Computed values

S4 Sn1 Zr1, atomically thin sheet by r²SCAN -> electron affinity (EA) 6.2 eV
Mn2Fe2PdNi3 (space group P4mm) by GGA-PBEsol -> DOS near EF (about ±0.2 eV) 0.792 states/eV per atom, spin polarization P close to the Fermi level -42.40 %, maximum atom-resolved spin moment 3.442 Bohr magnetons
O9 Pb3 Ti2 Zr1 (space group Pm, No. 6), under uniaxial strain of +0.8% in the [001] direction by GGA-PBEsol -> unit-cell edge length a 5.778 Å, b-axis length 3.954 Å, unit cell dimension c 9.008 Å, mass density 7.960 g/cm³, average nearest-neighbour interatomic distance 2.019 Å, shortest Ti–neighbor distance in the first coordination shell 1.750 Å
B4 C4 Sc1 Sr1 (space group P4/m, No. 83) by GGA-PBEsol -> mass density 3.638 g/cm³, average nearest-neighbour interatomic distance 1.753 Å, unit-cell edge length a 5.342 Å, unit cell dimension c 3.581 Å, mean distance d_avg of the 16 nearest atoms from the Sc site 2.693 Å
Bi4 Ca2 Hf1 Mn1 (space group P-4m2, No. 115), +1.5% isotropic strain within the (001) plane by SevenNet-0 (machine-learned potential) -> mean atomic volume 29 Å3/atom
Ni2 Si1 (space group I4/mmm, No. 139), in the Pt2Si lattice by DFT-LDA -> magnetic moment 0.0 Bohr magnetons per atom
Pt10Tl2AsP (space group Pmmm) by revPBE -> DOS near EF (about ±0.4 eV) 0.242 states/eV per atom
Co2 Hf1 Mo1 Si2 (space group Pmn2_1, No. 31) by GGA-PBEsol -> mean atomic volume 13 Å3/atom